First-principles data

NaBaYWO6 (F-43m, cubic)
functional: DFT (PBEsol)
remark: without LO-TO splitting
ω_max(Γ): 876 cm^-1